Compound & Space group & Theory & Result \\
\hline
τ-Ni23B6 & - & r²SCAN & elastic stiffness C11 357 GPa; elastic stiffness C12 180 GPa; elastic stiffness C44 103 GPa \\
Mg2Pd3Pt4 & C2/m, monoclinic & r²SCAN & atomic volume 15.2 Å³/atom \\
K4NaCuO2Se & P4/mmm, tetragonal & r2SCAN + spin-orbit coupling & valence-band spin splitting 0.00 meV; valence-band spin-splitting coefficient α 0.00 eV Å; CB spin splitting 0.00 meV; spin-splitting parameter α of the conduction band 0.00 eV Å \\
Ni3Rh4Si & I4/mmm, tetragonal & r²SCAN & unscreened Drude plasma energy 3.82 eV; minimum unscreened ħω_p over polarizations 3.62 eV; lowest bulk plasmon energy 17.13 eV; −ε′/ε″ (633 nm) 0.29; solar absorptivity of the opaque material 32 %; light transmittance τ_v of a 10 nm layer 18 % \\
ScCuZn & P-62m, hexagonal & r²SCAN & size of the Zn NMR quadrupolar coupling C_Q 3.06 MHz; highest nuclear quadrupole resonance frequency of zinc 0.864 MHz \\
Ba2Re6S11 & R-3c, rhombohedral & r²SCAN & 5p-projected electron count per Ba site in the occupied bands 6.0; band center ε_5p − E_VBM of occupied Ba states -13.33 eV; 5d-projected electron count per Re site in the occupied bands 5.5; band center ε_5d − E_VBM of occupied Re states -3.66 eV; 3p-projected electron count per S site in the occupied bands 4.6; band center ε_3p − E_VBM of occupied S states -3.56 eV \\
NpFe & Fd-3m, cubic & r²SCAN & unscreened Drude plasma energy 2.55 eV; lowest bulk plasmon energy 14.80 eV; solar absorptivity of the opaque material 36 %; light transmittance τ_v of a 10 nm layer 9 %; ⟨ε_2^inter⟩ (800–2500 nm) 54 \\
FrMgSb & P4/nmm, tetragonal & r2SCAN+rVV10 shifted to the HSE06 gap & calculated absorption onset relative to the band gap 0.42 eV; E_onset (direct absorption, α = 10/μm) 2.45 eV; absorption coefficient at 589 nm from direct transitions 3.4 per μm; theoretical maximum power conversion efficiency of a 0.5 μm thick solar cell from direct absorption 20.3 % \\
K4HfS4 & P-1, triclinic & r2SCAN+rVV10 & cohesive energy including spin-orbit coupling 4.08 eV per atom \\
Cs2VBr4F2 & C2/m, monoclinic & r2SCAN+U+rVV10 & average Bader volume of Cs 36.9 Å^3; average Bader volume of V 8.3 Å^3; average Bader volume of Br 36.5 Å^3; average Bader volume of F 17.0 Å^3 \\
LiFeGe2O6 & C2/c & r2SCAN+U & m_e* (26° from [101]) 24 m_0 \\
Y6IrTe5 & C2/m, monoclinic & r2SCAN+rVV10 & density of states at the Fermi level 0.45 per eV per atom \\
PdGa2Br4Cl4 & C2/m, monoclinic & r2SCAN+rVV10 & Ga–Cl nearest-neighbor distance 2.13 Å; Ga–Br nearest-neighbor distance 2.41 Å; Pd–Br nearest-neighbor distance 2.46 Å \\
Mg3PtIn3 & P63/mmc, hexagonal & r²SCAN & calculated band gap 0.00 eV \\
MnIn2HfO6 & R3, rhombohedral & r2SCAN+U & ⟨μ_spin(Mn)⟩ including induced moments 5 Bohr magnetons \\
Cs2KPa2O7 & I4/mmm, tetragonal & r²SCAN & magnetic moment at the Pa site 0.04 Bohr magnetons \\